Simulation summary

Task: estimate the SevenNet-l3i5 (machine-learned potential) result for MgCdZn₂O₄ (Pm, No. 6).
Answer: energy of formation -1.61 eV per atom

Task: estimate the revPBE result for L12 Pt₃Fe (remark: not the ground state).
Answer: density of states within about 0.2 eV of the Fermi level 0.975 states/eV per atom, mean Fermi velocity 3.347 10⁵ m/s, spin polarisation near the Fermi level -31.97 % and largest spin moment on one atom 3.298 μB
As measured, it has an ordered moment of 3.3 μB (for Fe).

Task: estimate the GGA-PBE result for Ba2SrTi3O9 (Pmm2) (-1.2% uniaxial strain along [001]).
Answer: lattice constant a 3.985 Å, lattice constant b 11.95 Å, lattice constant c 4.098 Å, density 5.529 g/cm³, mean distance to the nearest neighbour 2.086 Å and shortest distance from Sr to its first shell of neighbours 2.686 Å

Q: What does DFT-LDA give for InBSb2 (R3m)?
A: The volume is 25.1 Å³ per atom.

Q: What does r²SCAN give for Zr₂HfO₆ (P3̄m1, No. 164)?
A: The energy of formation is -3.70 eV per atom.

Q: What does GGA-PBEsol give for GaAl₃P₂As₂ (P3m1, No. 156)?
A: The lattice constant a is 3.929 Å, the lattice constant c is 12.92 Å, the density is 3.484 g/cm³ and the mean distance to the nearest neighbour is 2.397 Å.

Task: estimate the GGA-PBEsol result for Fe₂PtPd₃Ni₂ (Pmm2, No. 25).
Answer: volume 13.0 Å³ per atom

Q: What does GGA-PBE give for TiWCoAl₅ (P4/mmm, No. 123)?
A: The volume is 14.7 Å³ per atom.

Q: What does GGA-PBE give for AgSbSeTe (P3m1, No. 156) ((0001) biaxial strain, ε∥ = +2%, ε⊥ = 0) (remark: without LO-TO splitting)?
A: The top optical phonon is 137 cm⁻¹.

Q: What does PET-OMAD-S (machine-learned potential) give for W3Ta (P2/m)?
A: The shear modulus (Hill average) is 98.44 GPa, the Young's modulus (Hill average) is 262.7 GPa, the Poisson's ratio (Hill average) is 0.334, the longitudinal speed of sound in a polycrystal is 4.577 km/s, the transverse speed of sound in a polycrystal is 2.284 km/s and the elastic Debye temperature is 302.0 K.

Q: What does rev-vdW-DF2 give for WHfS₃Te (P3m1, No. 156)?
A: The density of states within about 0.2 eV of the Fermi level is 0.562 states/eV per atom.

Task: estimate the r²SCAN result for a 2D sheet of ScGeBiTe₄.
Answer: hole mass (harmonic mean over directions) 0.422 m_e

Task: estimate the MACE-MPA-0 (machine-learned potential) result for PtPdSi (P3m1, No. 156).
Answer: volume 15.4 Å³ per atom

Task: estimate the GW (G₀W₀@PBE) result for K₄HgP₂ (R3̄m, No. 166).
Answer: calculated smallest direct gap 1.959 eV

Task: estimate the GGA-PBEsol result for HfNbN₂ (P4/mmm, No. 123) (uniaxial ε_[100] = +2%, ε⊥ = 0).
Answer: mean distance to the nearest neighbour 2.220 Å, shortest distance from Hf to its first shell of neighbours 2.220 Å and longest distance from Hf to its first shell of neighbours 2.239 Å

Q: What does GFN1-xTB (tight binding) give for NaAg₄Br₅ (C2/m, No. 12)?
A: The mean electron mass is 0.52 electron masses.